| Compound | Symmetry | System | Method | Remark | Result |
|---|---|---|---|---|---|
| Pb single atom + V_S(top) in free-standing 1T-PtS2 monolayer | - | - | HSE06+rVV10 on r2SCAN+rVV10 geometries | the same calculation in r2SCAN+rVV10 missed its lab check; may not be converged | transition-state energy relative to the isolated atom, for passage through the sheet -0.88 eV; energy at the through-sheet saddle point with respect to an adatom on the defect-free sheet 0.67 eV |
| the reaction Si3H8* → SiH3SiH2* + SiH3* on Si-terminated NbSi2(10-12) precovered with 5.2 I per nm² | - | 1.53 nm² cell | rev-vdW-DF2 | not checked against measurements; an adsorbed state may be short-lived; the layer rearranges into a higher form than its reference, and a lower one may exist | reaction energy with each species adsorbed separately -1.01 eV |
| SiMe3Cl adsorbed on bare amorphous HfO2 | - | molecular adsorbate, areal density 0.84 nm⁻² | rev-vdW-DF2//r2SCAN+rVV10 | not checked against measurements; one small patch, and a learned potential made the glass; at best metastable, as a reacted form is lower in r2SCAN+rVV10 | adsorption energy, defined as E(adsorbate/surface) − E(surface) − E(free adsorbate) -0.94 eV |
| gaseous CuH(hfac) | - | name: (hexafluoroacetylacetonato)hydridocopper | binary-encounter-Bethe (BEB) theory on G0W0 levels//ωB97X-D3(BJ) | not checked against measurements | electron-impact total ionization cross section (TICS) at 100 eV 21.1 Å²; electron-impact total ionization cross section (TICS) at 200 eV 19.4 Å²; electron-impact total ionization cross section (TICS) at 500 eV 13.0 Å²; electron-impact total ionization cross section (TICS) at 1000 eV 8.34 Å² |
| HfO2:Ca (Pca2₁, 6.25% cation-site substitution, 3.12% of O sites vacant for charge balance) | - | (111) film, 0% biaxial strain, Hf30Ca2O62 SQS cell, homogeneous polarization switching with polar and spacer layers interchanged | DFT (LDA) | the same calculation in r2SCAN+rVV10 missed its lab check; real films switch at far lower fields | theoretical intrinsic coercivity from the steepest slope of the polarization-reversal path, forward 10.5 MV/cm; intrinsic E_c from the steepest slope of the path (backward) 4.6 MV/cm |
| W substituting for Cu at the (112)[1-10] symmetric tilt grain boundary in θ-CuAl2 | - | boundary loaded with 1.21 solute atoms per nm² | DFT-r2SCAN | not checked against measurements; may include another fault beside the boundary; a lower structure may exist | segregation energy relative to the equivalent site in bulk CuAl2 (negative if bound), most stable site -1.02 eV |
| α-Al2O3 | R-3c | La on Al's site next to a vacancy of O, in its lowest form at each charge | DD-r2SCAN | the supercell may bias an open shell's anisotropy; not checked against measurements | minimum eigenvalue of the elastic dipole tensor P(q = +1), electron chemical potential at the VBM (positive for a defect that expands the host) 21.4 eV; intermediate principal component of the defect elastic dipole in charge state +1, Fermi energy at the valence-band maximum, positive for a defect that expands the host 22.2 eV; highest elastic dipole principal value for the defect with charge +1, Fermi level at the top of the valence band (expansion positive) 28.6 eV |
| the gas-phase protolysis ZrCl2I2 + HI → ZrClI3 + HCl | - | - | ωB97M-V//ωB97X-D3(BJ) | - | Eckart κ(T) for the highest transition state at T = 100 °C 1.2; Eckart κ(T) for the highest transition state at T = 200 °C 1.1; Eckart κ(T) for the highest transition state at T = 300 °C 1.1; Eckart κ(T) for the highest transition state at T = 400 °C 1.1 |
| amorphous InGaZnO_x (In/Ga/Zn molar ratio 1/1/4) | - | O atom (bonded to 4 Zn; to 3 Zn without the defect; 3.49 Å from the defect) at interstitial H (charge -1; as a hydroxyl; nearest metals Zn at 2.5 Å, Zn at 2.7 Å, Zn at 2.8 Å, Zn at 2.8 Å and Ga at 3.0 Å) | HSE06 on r2SCAN geometries | such values missed their lab check; a learned potential made the glass; metals trap two of the electrons, and in HSE06 such forms are almost never as stable as charge +1 | ¹⁷O QCC (C_Q) -1.27 MHz |
| diffusion of the pair of substitutional Ti and a vacancy on Si sites along the (011) twin boundary in MnP-type NiSi | - | - | RPBE | not checked against measurements | point-defect segregation energy from bulk NiSi (negative if exothermic) -0.33 eV |
| As on a Si site at the Si-terminated NiSi2(111)/O-terminated α-quartz SiO2(0001) coincidence interface | - | one solute atom per 0.88 nm², with SiO2 strained 2.4% and 2.4% to fit a 7:4 surface-cell match at 19.1° rotation | RPBE | not checked against measurements; an idealized interface, with no sites tried inside the SiO2; the partner has distorted | minimum segregation energy over all sites, relative to a substitutional site in bulk NiSi2 (negative if bound) -0.93 eV |
| antiparallel bilayer of GaSe-type AlSe sliding from AbbA BaaB to AbbA CbbC stacking | - | sites labeled bottom to top, uppercase for anions and lowercase for cations | DFT (LDA) | not checked against measurements | in-plane lattice constant held at the single-layer value 3.696 angstrom; sliding barrier out of AbbA BaaB stacking 13.40 meV per unit cell; sliding barrier per area (out of AbbA BaaB stacking) 1.133 meV/Å²; energy barrier for layer sliding from AbbA CbbC stacking 9.64 meV per unit cell; peak interlayer shear stress (out of AbbA BaaB stacking) 246 MPa |
| non-crystalline In-Ga oxide of metal composition In:Ga = 3:1 | - | In atom (bonded to 5 O at 2.07 to 2.18 Å), defect-free quenched configuration #8 | DFT-r2SCAN | such values missed their lab check, which had only other elements; a learned potential made the glass | quadrupole coupling constant C_Q of ¹¹⁵In -187 MHz; electric field gradient asymmetry parameter 0.30 |
| rock salt ZnO with Na on 8.33% of the cation sites and In on 8.33% of the cation sites | - | stress-free, one quasi-random Zn40Na4In4O48 cell | DFT-PBEsol | the same calculation in r2SCAN+rVV10 missed its lab check | relative energy (wurtzite phase = 0) 117.7 meV per formula unit |
| AlN(10-10), with one OH on each top Al and one H on each top N | - | etch step *Al + *NH + HCl(g) + H2O(g) → *Al-Cl + *NH-H + H2O(g) (HCl splitting its H-Cl bond over Al and NH, with H2O as the proton's relay), 0.93 nm² cell | HSE06-D3(BJ)//r2SCAN+rVV10 | not checked against measurements; a better way to the gas may need less; a higher saddle may lie on the way; a lower path may exist; the saddle covers only a later part of the step; the surface is metastable, as it has a lower form | overall energy barrier (largest increase from any state to a subsequent one, including desorption) 2.55 eV |
| reaction MoO(EtCp)* → Mo(EtCp)* + O* on Mo(110) | - | - | harmonic transition-state theory on rev-vdW-DF2 | this method missed its lab check on barriers; an adsorbate's ring lies on the surface, and has nearly left its metal | lg(k_rev/s⁻¹) at 300 °C, site-normalised, unit coverages 5.3 |
| amorphous In-Ga oxide (In:Ga = 1:5) | - | O atom (bonded to 3 Ga at 1.87 to 2.03 Å), defect-free, quenched sample 8 | DFT-r2SCAN | such values missed their lab check; a learned potential made the glass | ¹⁷O QCC (C_Q) 3.09 MHz; electric field gradient asymmetry parameter 0.41 |
| bare (110)-oriented W | - | band of the skeletal bend at C bonded to three C and Ru (the 3rd highest in wavenumber of 3 such; 2 modes per cell) at the reacting site after the step Ru(dmbd)(CO)3 → Ru(dmbd)(CO)2* + CO* (dmbd = 2,3-dimethylbutadiene), 1.1 nm² surface cell | DFT-PBEsol | such values missed their lab check in r2SCAN+rVV10; the product may have lower forms | harmonic band position averaged over modes with intensities as weights 429 cm⁻¹ |
| TaF5* → TaF4* + F* step on Al-terminated Al3Ta(110) at a CH3CH(CH2)CH3 precoverage of 3.6 nm⁻² | - | supercell area of 1.4 nm² | RPBE//rev-vdW-DF2 | the layer rearranges into a higher form than its reference, and a lower one may exist; an adsorbed state may be short-lived; the reactant is unbound in this method, so this means little | energy barrier for the surface reaction from the adsorbed initial state 0.11 eV |
| zircon-type ZrSiO4 | - | Mo on the Si site (MoSi) | DD-RSH-CAM | - | nearest-neighbour Mo–O distance, charge state +2 1.72 angstrom; off-center displacement of Mo (charge state +2) 0.00 angstrom; nearest-neighbour Mo–O distance, charge state +1 1.78 angstrom; off-center displacement of Mo (charge state +1) 0.00 angstrom; nearest-neighbour Mo–O distance, charge state 0 1.84 angstrom; off-center displacement of Mo (charge state 0) 0.00 angstrom |
| CH2CCHC(a) → CH2CCC(a) + H(a) on CoSi2(110)-Co/Si | - | - | optB88-vdW//rev-vdW-DF2 | not checked against measurements | reaction energy with each species adsorbed separately 0.56 eV |
| BN | F-43m | Si on B's site next to a vacancy of B, charge +1, spin 3/2, about Cs symmetry, nucleus: N with 3 B at 1.53 Å, with the most spin | DFT-HSE06 | - | smallest-magnitude principal value of the ¹⁴N hyperfine tensor 4.09 MHz; ¹⁴N HFC principal value A_ii (second largest in magnitude) 4.19 MHz; principal ¹⁴N hyperfine coupling constant of largest magnitude 41.0 MHz; core spin-polarisation contribution to the ¹⁴N Fermi contact term -12.4 MHz |
| amorphous InGaZnO_x (In/Ga/Zn molar ratio 1/1/2) | - | H atom (of a hydroxyl; nearest O at 0.988 and 1.76 Å; its O has Zn at 2.08 Å (which has 4 O), Zn at 2.11 Å (4 O), In at 2.13 Å (5 O)) at interstitial H (charge +1; as a hydroxyl; nearest metals Zn at 2.4 Å, Zn at 2.6 Å, Ga at 2.6 Å, In at 2.8 Å and Ga at 2.8 Å) | LAK on r2SCAN geometries | such values missed their lab check, which had only other elements; a learned potential made the glass | nuclear quadrupole coupling constant C_Q of ²H 0.222 MHz; electric field gradient asymmetry parameter 0.04 |
| SiH3CH3* ⟶ SiH2CH3* + H* on a 15.8 nm⁻² Si-precovered, Si-terminated PtSi(011) surface (b < a < c) | - | supercell area of 1.58 nm² | harmonic transition-state theory on RPBE//rev-vdW-DF2 | the surface itself rearranges; the search may have missed a lower arrangement of the layer | log10 of the reactive sticking probability at 300 °C -12.0 |